| formula | symmetry | system | functional | remark | result |
|---|---|---|---|---|---|
| α-cristobalite SiO2(101) with 4.9 single silanols per nm² | - | band of the O-H stretch of weakly hydrogen-bonded OH bonded to Ga and Si (one mode per cell) at the reacting site after the step O-H* + GaMe3 → O-GaMe2* + CH4, 1.6 nm² cell | r2SCAN+rVV10 | such values missed their lab check in r2SCAN+rVV10; the product may have lower forms | harmonic vibrational wavenumber ν̃ 3585 1/cm; harmonic freq. (deuterated, H → D) 2612 1/cm |
| β-silicon nitride | P63/m, No. 176 | C at the Si position (CSi), charge 0, Cs symmetry, local vibrational mode: the 3rd highest of 3, in a phonon gap | r²SCAN | its lab check passed, but had no case like this; may lie within the host's longitudinal optical band | ω_harm 756 1/cm |
| Si(001)-(2×1) surface terminated with hydrogen except at the reaction site | - | band of the wag of BH2 bonded to Ge and Si (one mode per cell) at the reacting site after the step B2H6(g) → BH3* + BH3(g) (at the two atoms of one dimer (bare Si and bare Ge)), 2.4 nm² cell | PBEsol | the product may have lower forms | harmonic vibrational wavenumber ν̃ 752 1/cm |
| pristine m-HfO2(-111) surface | - | band of the skeletal bend at Hf bonded to three Cl and two O (mixed with the antisymmetric Hf-O stretch of O bonded to three Hf; skeletal bend at Hf bonded to Cl and six O; the higher in wavenumber of 2 such; one mode per cell) at the reacting site after the step HfCl4 → HfCl3* + Cl*, 1.3 nm² cell | r2SCAN+rVV10 | such values missed their lab check in r2SCAN+rVV10; the product may have lower forms; less sure, as it couples to atoms that were held | harmonic vibrational wavenumber ν̃ 548 1/cm |